Task: estimate the SevenNet-0 (machine-learned potential) result for ZrMg₂O₄ (C2/m, #12).
Answer: cell volume per atom 13.4 A^3/atom

Q: What does DFT (r2SCAN) give for SnZnAu₂SeTe₃ (Cm, #8) (remark: without LO-TO splitting)?
A: The highest optical phonon frequency at Γ is 191 cm^-1.

Task: estimate the DFT (LDA) result for TlLiNa₂I₄ (Cmmm, #65) (+1% equibiaxial strain in (010), other strain components zero).
Answer: ε(0) 12.8

Task: estimate the DFT (PBEsol) result for Ba₄SeSH₄ (Cmmm, #65).
Answer: electron band mass 0.47 m_e